Crystal, Symmetry, System, Functional, Remark, Result, expt.
Au1 Ir1 Mn1 Pt1, Pmmm, on the lattice of TiIrPtAu, PET-OMat-S (machine-learned potential), without LO-TO splitting, maximum zone-center phonon frequency (no LO-TO splitting) 182 cm-1, -
Cu6 In1 Mg2 Sc3, Immm, -, HSE12s, -, volume per atom 17 Å3/atom, -
C2 Cl1 N1 O1, P1̄, at 6 GPa, DD-RSH-CAM, -, calculated bandgap energy 6.0 eV, -
Al2 Ga1 N4 Sc1, Pmm2, -, PET-OMat-S (machine-learned potential), -, volume per atom 12 Å3/atom, -
C5 Cr1 Si2 W2, P3m1, on the lattice of W2HfSi2C5, BLYP, -, electronic DOS in a window of about ±0.2 eV centered on the Fermi energy 0.648 states/eV per atom; maximum atom-resolved spin moment 0.000 Bohr magnetons, -
Al3 As2 Ga1 P2, Pmm2, at 1.5 GPa, DFT-PBEsol, without LO-TO splitting, maximum zone-center phonon frequency (no LO-TO splitting) 445 cm-1, -
Ag1 Ba1 Zn2, R3̄m, -, HISS+SOC, -, volume per atom 27 Å3/atom, -
Al3 Cu1 Ni2, Cmmm, at 10 GPa, HISS, -, calculated bandgap energy 0.0 eV, -
Cd2 Hg1 S4 Zn1, R3m, +2% uniaxial strain along [1-100], PET-OMat-S (machine-learned potential), -, volume per atom 25 Å3/atom, -
Ag1 Ti1 Zr4, P4/mmm, -, DFT-PBEsol, -, ρλ perpendicular to the c-axis 10.87 10⁻¹⁶ Ω m²; out-of-plane (c-axis) ρλ product 25.96 10⁻¹⁶ Ω m²; ν_VRH 0.346; longitudinal sound speed in the polycrystalline material 4.642 km s⁻¹; transverse elastic wave velocity in the polycrystal 2.252 km s⁻¹; Debye temperature (elastic) 276.1 K, -
TiMn2S6, P-3m1, -, DFT-r2SCAN, -, net magnetic moment μ 0.7 μ_B/atom, -
Mo3 Rh5, Amm2, -, rev-vdW-DF2, -, electronic DOS in a window of about ±0.4 eV centered on the Fermi energy 0.810 states/eV per atom, -
As4 Pd1 Sr3, Immm, +2.4% biaxial strain in the (001) plane, DFT-r2SCAN, -, longest center-to-vertex distance in the Pd coordination polyhedron 2.520 Å; strain perpendicular to the (001) plane -1.869 %, -
Gd3TiO, P-4m2, on the lattice of Gd3ZrO, DFT-r2SCAN, doubtful, Γ-point frequency of the computational cell's topmost phonon branch 349.6 cm-1, -
Mg1 Pb3 Pt1 Te5, R3m, -, BEEF-vdW, -, volume per atom 31 Å3/atom, -
Cd4 Hg1 S4 Te1, Imm2, +2% biaxial strain in the (001) plane, Stillinger-Weber (force field), -, volume per atom 27 Å3/atom, -
CrB-type TaB, -, +0.8% biaxial strain in the (001) plane, DFT-HSE06, -, calculated bandgap energy 0.0 eV, "unstrained TaB (Cmcm): band gap = 0 eV (a metal, no gap)"
Cu1 O1, P4₂/mmc, +1.2% uniaxial strain along [001], DFT (LDA), -, electronic DOS in a window of about ±0.2 eV centered on the Fermi energy 0.554 states/eV per atom; ⟨v_F⟩ 3.037 10⁵ m/s; ΔE vs. the undeformed cell 1.182 meV atom⁻¹; stress along the uniaxial loading direction (positive for tension) 2.998 GPa, -
AlGa3Se2S2, Pm, -, PET-OMat-S+D3(BJ) (machine-learned potential), -, incompressibility 32 GPa, -
LaAgPt2Al2, Cccm, -, r2SCAN-L, -, volume per atom 19 Å3/atom, -
Co1 Cu2 Ni1 Ru2 Ti6, I4mm, -, PET-OMat-S (machine-learned potential), -, Γ-point frequency of the computational cell's topmost phonon branch 296.7 cm-1, -
Cr2 Mg1 O6 Sn1, R3, -, TASK, -, conduction-band effective mass 1.49 m₀, -
Cu1 Sn2, R3̄m, on the lattice of AuSn2, DFT-PBEsol, doubtful, ⟨v_F⟩ 9.035 10⁵ m/s, -
C4 Si3 Ti1, Pmm2, +0.5% biaxial strain in the (001) plane, DFT-r2SCAN, -, volume per atom 11 Å3/atom, -